DFT-PBEsol predicts that WTiO$_4$ (Cmmm) (+0.8% uniaxial strain parallel to [010]) has a density of states within about 0.2 eV of the Fermi level of 0.585 states/eV per atom, an energy relative to the unstrained cell of 0.839 meV/atom and a uniaxial stress, positive in tension of 3.342 GPa. DFT-PBE gives Ta$_2$Nb$_2$VC$_5$ (Imm2) a density of states within about 0.2 eV of the Fermi level of 0.414 states/eV per atom. DFT-PBE gives MgGePBi (R3m) (fixed MgGePSb cell) a density of states within about 0.2 eV of the Fermi level of 0.626 states/eV per atom. DFT-PBE gives CaCu$_5$ (P6/mmm) a density of states within about 0.2 eV of the Fermi level of 0.410 states/eV per atom. vdW-DF-cx gives LiTi3Se6 (P-3m1) a density of states within about 0.2 eV of the Fermi level of 0.418 states/eV per atom. WC gives HfMoN$_2$ (P-6m2) a density of states within about 0.2 eV of the Fermi level of 0.443 states/eV per atom and a mean Fermi velocity of 4.754 10⁵ m/s. DFT-PBEsol predicts that VNbC$_2$ (R-3m) (fixed TaNbC$_2$ cell) has a density of states within about 0.2 eV of the Fermi level of 0.492 states/eV per atom and a mean Fermi velocity of 4.369 10⁵ m/s. WC predicts that Zr2Nb3CN4 (Immm) has a density of states within about 0.2 eV of the Fermi level of 0.403 states/eV per atom. AM05 predicts that Cu$_2$CdZnO$_4$ (P4/mmm) has a density of states within about 0.2 eV of the Fermi level of 0.487 states/eV per atom. DFT (LDA) gives FeB-type TiSi (Pnma) a density of states within about 0.2 eV of the Fermi level of 0.288 states/eV per atom. DFT-PBE predicts that Ni2PdSn (Fm-3m) (on the lattice of Ni2CuSn) has a density of states within about 0.2 eV of the Fermi level of 0.536 states/eV per atom, a mean Fermi velocity of 6.168 10⁵ m/s and a largest spin moment on one atom of 0.000 μB. DFT-r2SCAN predicts that SnReSe$_4$ (P2/m) has a density of states within about 0.2 eV of the Fermi level of 0.413 states/eV per atom, a spin polarisation near the Fermi level of 18.23 % and a largest spin moment on one atom of 1.473 μB. DFT-PBEsol gives NbMo (Cmmm) (at 4 GPa) a density of states within about 0.2 eV of the Fermi level of 0.616 states/eV per atom and a mean Fermi velocity of 7.767 10⁵ m/s. DFT-PBE gives rock-salt lanthanum monotelluride (Fm-3m) (+1.5% equibiaxial strain in (110)) a density of states within about 0.2 eV of the Fermi level of 0.750 states/eV per atom and a mean Fermi velocity of 5.944 10⁵ m/s. DFT-PBE gives NbCrSi (P-62m) a density of states within about 0.2 eV of the Fermi level of 0.532 states/eV per atom. optB88-vdW predicts that NbSTe (P6$_3$mc) (fixed MoSTe cell) has a density of states within about 0.2 eV of the Fermi level of 1.382 states/eV per atom. WC gives Sc$_2$In (P6$_3$/mmc) (-1.2% equibiaxial strain in (10-10)) a density of states within about 0.2 eV of the Fermi level of 1.385 states/eV per atom, an energy relative to the unstrained cell of 2.626 meV/atom and a mean in-plane stress, positive in tension of -1.707 GPa. PW91 gives delafossite PdCoO$_2$ (ε = -1.5% along [11-20], all other strain components zero) (remark: doubtful) a density of states within about 0.2 eV of the Fermi level of 0.177 states/eV per atom. PBE+D3(BJ) predicts that CaIn$_2$ (P6$_3$/mmc) (+1.5% biaxial strain in (10-10), no Poisson relaxation) has a density of states within about 0.2 eV of the Fermi level of 0.174 states/eV per atom. DFT-r2SCAN predicts that Mg$_3$CuO$_4$ (Pm-3m) (-1% equibiaxial strain in (001)) has a density of states within about 0.2 eV of the Fermi level of 0.167 states/eV per atom, an energy relative to the unstrained cell of 2.226 meV/atom and a mean in-plane stress, positive in tension of -3.483 GPa. AM05 predicts that TiPtAl$_2$ (Fm-3m) (+1% uniaxial strain parallel to [110]) has a density of states within about 0.2 eV of the Fermi level of 0.852 states/eV per atom, a mean Fermi velocity of 2.461 10⁵ m/s, a spin polarisation near the Fermi level of 45.43 % and a largest spin moment on one atom of 1.272 μB. r²SCAN+D3(BJ) gives HfPtSe$_2$Te$_2$ (P2/m) (at p = 4 GPa) a density of states within about 0.2 eV of the Fermi level of 0.231 states/eV per atom. optB86b-vdW predicts that TaZrTe$_4$ (P2/m) has a density of states within about 0.2 eV of the Fermi level of 0.550 states/eV per atom. SCAN predicts that SrSnP (P4/nmm) has a density of states within about 0.2 eV of the Fermi level of 0.266 states/eV per atom. PBE+D3(BJ) predicts that SnAl$_2$ (P-3m1) has a density of states within about 0.2 eV of the Fermi level of 0.467 states/eV per atom and a mean Fermi velocity of 13.69 10⁵ m/s. LAK gives IrCu$_2$Al$_3$ (Fmm2) a density of states within about 0.2 eV of the Fermi level of 0.341 states/eV per atom. DFT-PBEsol predicts that TaNb2C3 (Immm) (+1.5% biaxial strain in the (001) plane) has a density of states within about 0.2 eV of the Fermi level of 0.354 states/eV per atom, an energy relative to the unstrained cell of 10.66 meV/atom and a mean in-plane stress, positive in tension of 9.757 GPa. DFT-PBEsol gives CoAu (R-3m) a density of states within about 0.2 eV of the Fermi level of 1.268 states/eV per atom, a mean Fermi velocity of 3.089 10⁵ m/s, a spin polarisation near the Fermi level of -77.40 % and a largest spin moment on one atom of 1.767 μB. MS2 predicts that TiNbSiGe (Pmm2) has a density of states within about 0.2 eV of the Fermi level of 0.501 states/eV per atom. revTPSS gives ordered ZnTe$_{0.75}$Se$_{0.25}$ (Pm-3m) a density of states within about 0.2 eV of the Fermi level of 0.438 states/eV per atom. DFT (LDA) predicts that copper antimony disulphide (R3m) (fixed CuSbSe$_2$ cell) has a density of states within about 0.2 eV of the Fermi level of 0.384 states/eV per atom and a mean Fermi velocity of 3.406 10⁵ m/s. rev-vdW-DF2 predicts that ReCl6 (R-3) (-1% uniaxial strain along [0001]) has a density of states within about 0.2 eV of the Fermi level of 0.623 states/eV per atom, a spin polarisation near the Fermi level of 69.01 %, a largest spin moment on one atom of 0.772 μB, an energy relative to the unstrained cell of 0.428 meV/atom and a uniaxial stress, positive in tension of -0.387 GPa.